Calculated properties

Formula; System; Theory; Remark; Result
the reaction Ir(acac)(CO)2* → Ir(CO)2* + acac* on Ir(100); acac: acetylacetonate; harmonic transition-state theory on rev-vdW-DF2; "this method missed its lab check on barriers; it probably has a faster way to split; only an estimate, as no saddle converged"; "log10 of the forward rate coefficient in s⁻¹ at 200 °C 7.7; log10 of the forward rate coefficient in s⁻¹ at 300 °C 8.7; log10 of the forward rate coefficient in s⁻¹ at 400 °C 9.5; log10 of the backward rate constant in site⁻¹ s⁻¹ at 300 °C and unit coverages 3.4; log10 γ at 300 °C, γ = reaction probability per gas-surface collision 0.0"
SiO2 on (001) silicon (model 4); "O atom (bonded to 2 Si at 1.63 to 1.64 Å with an angle of 130°; 2.0 Å from the defect's centre; 2.4 Å into the amorphous SiO2 from the interface) at a Si dangling bond (backed by three O) with added F (charge 0; 4.0 Å into the amorphous SiO2 from the interface) in a stack"; HSE06; one small model of the interface; oxygen partial atomic charge (IAO scheme, ground state) -0.92 e
free-standing (010) slab of polar orthorhombic (Pca21) HfO2 with 2 cation layers; polar axis c, in-plane lattice relaxed, with areas as cut, bare; PBEsol on r²SCAN+rVV10 geometries; "not checked against measurements; the film left that phase as it relaxed, and what it became depends on the search"; "slab energy in excess of the bulk crystal divided by the total area of both surfaces 0.785 J m⁻²; E − E(bulk monoclinic P21/c) 704.8 meV per cation"
Ru(0001), with a full layer of H in fcc hollows; C atom (bonded to 3 H and Al) of intact adsorbed AlMeCl2, coverage 0.99 per nm²; r²SCAN ΔSCF on r²SCAN+rVV10 geometries; not checked against measurements; "core-level C 1s binding-energy shift (relative to C bonded to 3 H and Al in gaseous AlMeCl2, after adding the adsorbate-free surface's work function) -2.81 eV; initial-state part of the C 1s shift (relative to C bonded to 3 H and Al in gaseous AlMeCl2, after adding the adsorbate-free surface's work function) -0.93 eV; final-state (screening) part of the C 1s shift (relative to C bonded to 3 H and Al in gaseous AlMeCl2, after adding the adsorbate-free surface's work function) -1.88 eV"